DFT results

cadmium(II) telluride [F-43m, cubic], intrinsic SF on (111), short supercell by PBEsol on r2SCAN geometries (remark: the same calculation in r2SCAN missed its lab check on alloys) => fault energy 11.3 mJ/m²